DFT results

IrLiSe2 [R-3m], -1.5% (11-20) biaxial strain
functional: r2SCAN
volume: 18.2 Å³/atom

C2TaTi3 [R-3m]
functional: AM05
remark: doubtful: it includes the strain energy of another functional's geometry
formation energy: -0.67 eV/atom

HfPbPd [F-43m]
functional: PBEsol
remark: without LO-TO splitting
highest zone-center phonon frequency: 178 cm-1

Cu6SbY [P4/mmm]
functional: MACE-MPA-0 (machine-learned potential)
remark: doubtful: the cell is unstable against strain in DFT
bulk modulus: 90 GPa